Formula & Space group & System & Theory & Remark & Result & expt. \\
\hline
orthorhombic Ti3Co5 & Cmmm, orthorhombic & - & DFT (LDA) & - & density of states within about 0.2 eV of the Fermi level 0.713 states/eV per atom; largest spin moment on one atom 0.001 μB & - \\
Ba3Bi4O9 & R32 & - & MACE-MPA-0 (machine-learned potential) & - & volume 21.3 Å³/atom & - \\
monoclinic HfPoSe4 & P2/m, monoclinic & - & TASK & - & hole mass (harmonic mean over directions) 0.453 m_e & - \\
monoclinic AuSn2Sb3 & Cm, monoclinic & - & DFT-PBEsol & - & density of states within about 0.4 eV of the Fermi level 0.278 states/eV per atom & - \\
CoAg5Al & I4mm & - & DFT-r2SCAN & doubtful: it includes the strain energy of another functional's geometry & formation energy 0.13 eV/atom & - \\
tetragonal KRbLiHgF6 & P4/nmm, tetragonal & - & DFT-PBEsol & - & computed band gap 0.00 eV & - \\
monoclinic ordered ScGa2Al0.5In0.5O6 & C2, monoclinic & uniaxial strain ∥ [100]: +1% & GLLB-SC & doubtful: the differences between the cells may be largely numerical noise or rounding & hole mass (harmonic mean over directions) 2.638 m_e & - \\
gamma′-Ni3Al & Pm-3m & -0.8% uniaxial strain along [111] & DFT-r2SCAN & - & magnetic moment 0.22 μB/atom & unstrained Ni3Al (Pm-3m): saturation moment per atom = 0.0563 μB (magnetization measurement) \\